First-principles data

Within r2SCAN+D3(BJ), the neutral Sn_Zr defect (site 1 of 2) in Zr2TiSn2Se10 (P3m1) (45-atom cell, from the pure elements) is found to have a formation energy of 4.0 eV.